Computed values

| compound | space group | case | experiment | theory | remark | result |
|---|---|---|---|---|---|---|
| ZrSe2Cl2 | P-1 | - | - | r²SCAN+D3(BJ) | - | direction-averaged hole mass mh (harmonic mean) 2.298 m_0 |
| CuIn | P63/mmc | - | - | r²SCAN | - | density of electronic states g(E) within roughly 0.2 eV on either side of the Fermi level 0.431 states/eV per atom; avg. Fermi velocity vF 10.37 10⁵ m/s |
| ZrMoSe3Te | P3m1 | - | - | MN12-SX | - | calculated VBM–CBM gap 0.0 eV |
| Ca2MgSnN | P4/mmm | - | - | AM05 | doubtful | density of electronic states g(E) within roughly 0.2 eV on either side of the Fermi level 0.438 states/eV per atom |
| V2Os | P-3m1 | - | - | LDA | - | formation energy from the elements -0.4 eV per atom |
| FrRbKH3 | C2/m | - | - | r²SCAN | - | direction-averaged hole mass mh (harmonic mean) 0.874 m_0; ω_max(Γ) of the simulation cell 749.6 cm^-1; excess enthalpy over a mechanical mixture of P-3m1 FrK2H3 and P-3m1 FrRb2H3 2.610 meV/atom |
| Cd8S6TeSe | Pm | - | - | r²SCAN | - | effective mass of electrons 0.14 m_0 |
| CsSr2O6I | R-3 | - | - | PBEsol | - | average volume per atom 18 Å^3/atom |
| HfZr5C3N3 | P3m1 | - | - | AM05 | doubtful: it includes the strain energy of another functional's geometry | formation energy from the elements -1.4 eV per atom |
| SrHOI | P63mc | biaxially strained by -3% in the (0001) plane, cell otherwise fixed | - | TASK | - | calculated smallest direct gap 6.172 eV |
| Sc3GaAl2N6 | P-3m1 | - | - | LDA | - | average volume per atom 10 Å^3/atom |
| Cu2InBTeSe3 | P1 | - | - | PBEsol | - | average volume per atom 21 Å^3/atom |
| Mg5S3Se2 | I-4m2 | - | - | PBEsol | - | average volume per atom 24 Å^3/atom |
| RuPd2NiGe2 | P-4m2 | - | - | SevenNet-l3i5 (machine-learned potential) | - | bulk modulus 158 GPa |
| Cs2PdBr4 | I4/mmm | using the Rb2PdBr4 cell parameters | - | r²SCAN | - | calculated smallest direct gap 1.635 eV |
| TiAs | P63/mmc | at 5 GPa | - | PBEsol | - | phonon resistivity ρph perpendicular to c at T = 300 K 27.02 μΩ·cm; 300 K lattice-scattering resistivity along c 31.26 μΩ·cm; λe-ph 0.158; electronic MFP λe (T = 300 K) 9.130 nm |
| hcp Cd | - | -2.25% [11-20] uniaxial strain, lateral dimensions fixed | unstrained Cd (P63/mmc): band gap 0 eV (a metal, no gap) | PBEsol | - | calculated VBM–CBM gap 0.0 eV |
| TiCuAl | Imma | - | - | MACE-MPA-0 (machine-learned potential) | - | bulk modulus 121 GPa |
| SrNiCu2 | R-3m | - | - | WC | - | formation energy from the elements 0.0 eV per atom |
| Sr2CuZnN | P4/mmm | - | - | r²SCAN | - | density of electronic states g(E) within roughly 0.2 eV on either side of the Fermi level 0.699 states/eV per atom; Drude plasma energy ħω_p averaged over directions 4.277 eV; ωp (basal plane) 3.590 eV; Drude plasma frequency for light polarized along c 5.395 eV; direction-averaged ρλ 13.36 10⁻¹⁶ Ω m²; in-plane ρλ product 20.11 10⁻¹⁶ Ω m² |
| PdSnTe4 | C2/m | using the PdSnSe4 cell parameters | - | r²SCAN+SOC | - | calculated VBM–CBM gap 0.0 eV |
| Rb2TeO2F4 | I4/m | under uniaxial strain of -0.8% in the [001] direction | - | SevenNet-l3i5 (machine-learned potential) | - | average volume per atom 21 Å^3/atom |
| K4HCl2Br | P2/m | - | - | vdW-DF-cx | - | average volume per atom 31 Å^3/atom |
| Mg2In2Se3Te2 | P-3m1 | - | - | r²SCAN+D3(BJ) | - | direction-averaged hole mass mh (harmonic mean) 0.363 m_0 |